DFT results

With optB88-vdW//rev-vdW-DF2, we obtain for the reaction SiHCl3* → SiHCl2* + Cl* on Si-terminated PtSi(011) (axes b < a < c) precovered with 3.8 PF3 per nm² (simulation cell of 1.58 nm² in the surface plane) (remark: the same calculation in rev-vdW-DF2 missed its lab check on clean surfaces' barriers; the layer has a lower arrangement that the search missed; the barrier may be too high, as the path starts above the reactants' lowest state; the layer rearranges into a higher form than its reference, and a lower one may exist; the saddle is mainly another motion than the bond's breaking) an E_a from the adsorbed reactant of 0.83 eV and an apparent activation barrier, referenced to the gas-phase reactant of 0.16 eV. With harmonic transition-state theory on rev-vdW-DF2, we obtain for the reaction Si2H6* + Cl* → SiH3SiH2* + HCl* on Ir(111) precovered with 7.8 Cl per nm² (1.03 nm² cell) (remark: this method missed its lab check on clean surfaces' barriers; a bond is so stretched that an adsorbate may be little more than its pieces; the layer rearranges into a higher form than its reference, and a lower one may exist; the search may have missed a lower arrangement of the layer; no saddle was found on the path; may be too fast, as any rise to the separated fragments isn't counted) a log10 of the reverse rate constant in s⁻¹ at 300 °C, per site at unit coverages of 1.8. With r²SCAN, we obtain for an In atom (with a share of the trapped electrons; neighbours O at 2.10, 2.12, 2.21 and 2.25 Å; H at 2.35 Å; nearest metal In at 2.99 Å; 1.93 Å from the defect) at an O vacancy with one H 2.5 Å away (charge -1; as H on metal; the missing O was bonded to 4 In; the metals nearest to the vacant site are In at 1.9 Å, In at 2.0 Å, In at 2.0 Å, In at 2.4 Å and In at 3.7 Å) in In-Ga-Zn oxide (amorphous, 4:1:1 metal atomic ratio) (remark: not checked against measurements; a learned potential made the glass; the structure isn't a minimum in HSE06; it may ionize in a larger cell; metals trap two of the electrons, and in HSE06 such forms are almost never as stable as charge +1; includes a lasting rearrangement of the glass; without the cell's charged background, about 0.2 eV higher per unit of positive charge; with the core hole its sign may differ) an initial-state chemical shift of the In 1s binding energy from its mean in the defect-free film of 0.60 eV and an initial-state In 1s core-level binding energy shift relative to the same atom in the defect-free structure of 0.26 eV. Calculations on an O monovacancy close to the am-SiO2/beta-Ga2O3(-201) heterointerface (5.1 Å into the amorphous SiO2 from interface 1, total charge 0, reaction: Si-Si + H2 → Si-H + H-Si) with HISS (remark: one path at one site in one model; not checked against measurements) yield an E_TS relative to neutral site + H2(g) of 2.46 eV and a relative energy of the final state (zero: separated neutral site and H2 gas molecule) of -0.42 eV. Calculations on an O vacancy in amorphous In-Sb oxide (In:Sb = 5:1) (mean over sites) with HSE (remark: a learned potential made the glass; not checked against measurements; the RPA puts such levels lower in energy; some of its traps are shallow in r2SCAN, and may ionise in a larger cell; leaves out sites that trap nothing; at some sites another trap is over 1 eV lower) yield a (0/2+) transition level below the conduction band of -0.41 eV, a CTL (+2/0) depth from the CBM, including any downhill hop at each charge of -0.63 eV and a trap depth of ε(+2/0) below the CBM, no hop between the two charge states of -0.26 eV. Calculations on K on the Be site in wurtzite BeO (P6_3mc) (under the most favourable growth conditions for the dopant, Δμ_K = -1.59 eV and Δμ_Be = -4.85 eV relative to the elemental phases) with r²SCAN with HSE06 band edges + a polaron self-interaction correction (remark: not converged with the cell's size; not checked against measurements) yield a charge-state 0 formation energy (E_F at the VB maximum) of 6.41 eV. With GGA-PBEsol, we obtain for chlorine atoms randomly occupying aluminum lattice sites in Al3Sc (Pm-3m) (Al-site fraction 8%, overall site fraction 5.8/100) (remark: many defects may have changed form on relaxing) a typical nearest-neighbor distance d(Cl–Cl) of 3.54 Å, a typical nearest-neighbor distance from Cl to Sc of 2.63 Å, a typical nearest-neighbor distance from Cl to Al of 2.60 Å, a typical nearest-neighbor distance d(Sc–Sc) of 4.05 Å, a typical nearest-neighbor distance from Sc to Al of 2.85 Å and a typical nearest-neighbor distance d(Al–Al) of 2.80 Å. Calculations on vacancy-compensated Be-doped ZrO2 in the antipolar Pbca structure, 3.12% Be on cation sites, 1.56% V_O on O sites (ε_xx = ε_yy = 0% referred to the polar phase's (001) plane, this phase's own lowest-energy orientation, one SQS realization, Zr31BeO63) with r²SCAN+rVV10 yield a volume per cation of 33.60 Å³ and a σ_in-plane, mean (+ tensile, − compressive) of -0.5 GPa. Calculations on HfO2 with the monoclinic P21/c structure and dual cation substitution by La (3.12%) and V (3.12%) (zero stress, one Hf30LaVO64 special quasirandom structure (SQS)) with r²SCAN+rVV10 (remark: not checked against measurements) yield a one third of the trace of the optical dielectric tensor of 4.76. With PBEsol on r²SCAN geometries, we obtain for K diffusion by exchange with a vacancy in RhSi (Pnma) (replacing silicon, paired with a silicon vacancy, b the shortest and c the longest axis) (remark: not checked against measurements; the host rearranges differently round the pair and the lone vacancy) an E_b(solute–vacancy), with E_b > 0 for attraction of 1.51 eV. Calculations on (001)-oriented polar orthorhombic Hf0.5Zr0.5O2 (space group Pca2_1) between short-circuited (110)-oriented molybdenum electrodes (8 cation planes thick, ordered alloy, bcc Mo strained to fit the film, abrupt single-domain model, polarization counted from cubic fluorite, with 1/6 O added for each outermost cation at its top interface, at the top electrode) with LDA on r²SCAN+rVV10 geometries (remark: the same calculation in r2SCAN+rVV10 missed its lab check; includes any change in the interface's bonding) yield a change in electron Schottky barrier height on polarization reversal (P away from minus toward the electrode) of -0.22 eV. Calculations on the gas-phase reaction MoCp2 + cyclo[NHSiH2NHSiH2] → MoH(cyclo[NSiH2NHSiH2])Cp2 (second reactant: a molecular model of a silazane ring of two Si; surface modeled: silicon nitride) with ωB97X-D3(BJ) (remark: a structure keeps a stray imaginary mode) yield a transition-state entropy relative to the separated reactants at 298 K and 1 bar for the triplet pathway of -159.7 J/(mol K) and a change in zero-point energy on going from the free reactants to the triplet transition state of -5.1 kJ mol⁻¹. With r²SCAN+rVV10, we obtain for Sc-substituted polar orthorhombic HfO2 with Sc on 6.25% of cation sites and 1.56% of the O sites vacant to compensate it (biaxially strained (0%) (111) film, single Hf30Sc2O63 SQS, coherent polarization reversal, O-crossing path through Pbcm (cation planes traversed)) (remark: not checked against measurements) a transition-state energy for polarization switching, relative to the initial polar state of 168.4 meV per formula unit, an energy of the switched state relative to the initial state, with the dopant sites unchanged of 1.8 meV per formula unit, a P_sp (half the switching charge along c) of 67.5 μC cm⁻² and a spontaneous polarization in the film thickness direction of 39.3 μC cm⁻². With r²SCAN, we obtain for cleavage fracture on (110) planes in BN (F-43m) (cleaved across a 1.28 Å interlayer gap, symmetric mixed B/N termination, surface reconstruction in a 2.55 Å × 7.22 Å supercell) (remark: not checked against measurements) an ideal work of separation to form two relaxed surfaces in the most favorable configuration found with r2SCAN of 5.37 J/m². Calculations on an In atom (bonded to 6 O; 3.09 Å from the defect) at interstitial H (charge -1; as a hydroxyl; nearest metals Zn at 2.5 Å, In at 2.6 Å, In at 2.6 Å, In at 2.7 Å and In at 3.1 Å) in a-InZnO (In:Zn = 5:1) with r²SCAN (remark: such values missed their lab check, which had only other elements; a learned potential made the glass; it may ionize in a larger cell; metals trap two of the electrons, and in HSE06 such forms are almost never as stable as charge +1; includes a lasting rearrangement of the glass) yield a ¹¹⁵In quadrupole coupling C_Q (eQV_zz/h) of -285 MHz and an electric field gradient asymmetry parameter of 0.38. With RPBE ΔSCF on r²SCAN+rVV10 geometries, we obtain for a surface Cu atom (bonded to 8 Cu, and to Si of the adsorbate; level with the adsorbate-free surface's top heavy atom; one of 2 alike) beside reacted Si2Cl6 (split into Cl5Si2 (on Cu) and Cl (on Cu)) on Cu(100) (clean surface) (coverage = 0.99/nm2) (remark: its lab check passed, but had no case like this; other products may be lower) a BE(Cu 2p3/2) relative to the Fermi edge with single-line experimental calibration of 932.87 eV and a Cu 2p3/2 binding energy shift relative to the substrate peak of 0.06 eV. With r²SCAN+rVV10, we obtain for AlN, layered hexagonal, buckling suppressed by constraint, cation-site dopants Mg (25%) and W (8.33%) (zero stress, one Al32Mg12W4N48 special quasirandom structure (SQS)) an effective coordination number of N of 4.4 and a mean bond distance of N to its bonded neighbours of 1.974 Å. Calculations on the etch step (*O)3SiF + HF(g) + HF(g) → (*O)2SiF2 + *OH + HF(g) (HF breaking the Si-O back bond, with a second HF as the proton's relay) on low-cristobalite SiO2(101) with 4.9 NH2 per square nanometre (periodic slab with a lateral area of 1.63 nm²) with rev-vdW-DF2//r²SCAN+rVV10 (remark: r2SCAN+rVV10 missed its lab check on barriers; the surface is metastable, as it has a lower form) yield a ΔE‡ relative to the adsorbed reactants of 1.33 eV, an E(TS) − E(separated reactants) of 0.03 eV and a reverse barrier from the adsorbed products of 0.28 eV. With HSE, we obtain for Mo on the Pb site in orthorhombic PbZrO3 (4h Wyckoff site, 8 O neighbours, mean distance 2.73 Å) (remark: this charge state isn't settled) a distance between Mo and its nearest neighbor O in the -2 charge state of 2.14 Å, a Mo off-site displacement, q = -2 of 1.36 Å, a distance between Mo and its nearest neighbor O in the -4 charge state of 2.16 Å and a Mo off-site displacement, q = -4 of 1.45 Å. Calculations on an O atom (bonded to 1 In and 3 Ga; to 1 In and 2 Ga without the defect; 3.33 Å from the defect) at an O vacancy (charge +2; the missing O was bonded to 3 Ga; nearest metals Ga at 1.9 Å, Ga at 2.2 Å, Ga at 2.6 Å, In at 2.8 Å and Ga at 3.1 Å) in a-InGaO (In:Ga = 1:2) with r²SCAN (remark: not checked against measurements; a learned potential made the glass; includes a lasting rearrangement of the glass; without the cell's charged background, about 0.2 eV higher per unit of positive charge; with the core hole its sign may differ) yield an initial-state chemical shift of the O 1s binding energy from its mean in the defect-free film of 0.01 eV and an initial-state O 1s core-level binding energy shift relative to the same atom in the defect-free structure of 0.18 eV. With r²SCAN+rVV10, we obtain for an adatom of H on free-standing monolayer ZrNCl (β) (remark: depends on the cell's size; a carrier spreads over the cell; the same atoms are lower as another defect; not checked against measurements) an E^f[D^0] with H2(g) as the reservoir of 2.24 eV. With transition-state theory on r²SCAN+rVV10 with PBEsol's prefactor, we obtain for an individual Ru adatom on Pt(111) at +3% (tensile) in-plane biaxial strain (remark: not checked against measurements; the slab's magnetism may be an artefact; the prefactor is assumed, and may be tenfold off) a single-path rate of place exchange between adatom and surface atom at 25 °C of 0.016 s⁻¹, a single-path rate of place exchange between adatom and surface atom at 100 °C of 13 s⁻¹, a single-path rate of place exchange between adatom and surface atom at 250 °C of 26000 s⁻¹ and a single-path rate of place exchange between adatom and surface atom at 400 °C of 1.8e+06 s⁻¹. Calculations on an N dangling bond (backed by two Si) with added H near the interface of Si3N4 on the polar faces of Al0.25Ga0.75N (2.8 Å into the amorphous Si3N4 from interface 1, the metal face, (0001), of Al0.25Ga0.75N against Si3N4) with HISS (remark: one site in one model; a metastable level in HSE06; a lower structure may be missing; the carrier is trapped on other atoms nearby; the same calculation in HSE06 missed its lab check) yield a +1/0 CTL relative to the Al0.25Ga0.75N VBM of 1.11 eV. Calculations on a metal with a share of the trapped electrons at an O vacancy holding one H (charge -1; with two electrons trapped on metals) in a-InGaO (In:Ga = 3:1) with HSE06 on r²SCAN geometries (remark: such values missed their lab check, which had only other elements; a learned potential made the glass; most sites may ionize in a larger cell; some sites aren't minima in HSE06; some sites include a lasting rearrangement of the glass; most sites are probably less stable than at charge +1) yield a ¹¹⁵In NMR quadrupolar coupling magnitude abs(C_Q), averaged over 25 In sites of 266 MHz, an unsigned quadrupolar coupling C_Q of the ¹¹⁵In nucleus, lowest value among 25 sites where the species is In of 87 MHz, a max. absolute ¹¹⁵In QCC (C_Q, 25 In sites) of 524 MHz, a 1σ width of the distribution of indium-115 quadrupolar coupling (C_Q) magnitudes over 25 In sites of 108 MHz, a mean magnitude of the ¹¹⁵In quadrupolar coupling constant C_Q over the 3 sites coordinated by 3 O of 357 MHz and a mean magnitude of the ¹¹⁵In quadrupolar coupling constant C_Q over the 14 sites coordinated by 4 O of 270 MHz.